Computed values

When the band of the bend of OH bonded to Ru and Si (one mode per cell) at the reacting site before the step O-Ru(EtCp)* + N2H4 → O-Ru(NHNH2)* + EtCpH (earlier: Ru(EtCp)(dmpd) binds at O-H and loses dmpd as Hdmpd; dmpd = 2,4-dimethylpentadienyl) on α-cristobalite SiO2(101) with a single-silanol density of 4.9 nm⁻² (lateral cell size 1.6 nm²) is calculated with DFT-PBEsol (remark: not checked against measurements; another conformer than in r2SCAN+rVV10), the IR intensity per cell with the field normal to the surface is 89 km/mol.